Calculated properties

1. Rh2PdGe2 [P4/mbm, No. 127]: DFT (r2SCAN) formation energy -0.5 eV per atom
2. BaMg12 [I4/mmm, No. 139]: DFT (r2SCAN) formation energy 0.0 eV per atom